* gas-phase formation of Ti(SiCl$_3$)Cl$_3$ and CH$_4$ from Ti(CH$_3$)Cl$_3$ and SiHCl$_3$ by silylation: ωB97X-D3(BJ) distance between the newly bonded Ti and Si atoms in the first product 2.50 Å, Mayer bond index for the Ti-Si bond formed in the first product 0.92, first product's Hirshfeld charge on titanium 0.35 e, length of the newly formed H–C bond in the second product 1.10 Å, Mayer bond order (MBO) of the newly formed H–C bond in the second product 1.00